First-principles data

Q: What does rev-vdW-DF2 give for solid Fe(C9H11O)(C5H5) (C9H11O has SMILES CCCC([O-])=C1C=CC=C1) (molecular crystal, space group P212121, 4 formula units per primitive cell)?
A: The ⟨Fe–C⟩ is 2.036 Å, the shortest intermolecular C···H distance is 2.64 Å, the shortest intermolecular O···H distance is 2.44 Å, the intermolecular d$_{min}$(H···H) is 2.23 Å and the shortest intermolecular Fe···C distance is 4.17 Å.